Computed values

formula & case & functional & remark & ΔEB(Ga 1s, initial state) with respect to the pristine-film Ga average [eV] & Ga 1s binding energy shift in the initial-state approximation, relative to the same atom without the defect [eV] \\
\hline
amorphous InGaZnO4 of low density (4.75 g/cm³) & Ga atom (bonded to 4 O; 3.01 Å from the defect) at an O vacancy holding two H (charge 0; as two H on metals; the missing O was bonded to 2 In, 1 Ga and 1 Zn; nearest metals In at 2.0 Å, Ga at 2.3 Å, In at 2.5 Å, Zn at 2.5 Å and Zn at 3.4 Å) & r2SCAN & not checked against measurements; a learned potential made the glass; with the core hole its sign may differ & 0.25 & 0.01 \\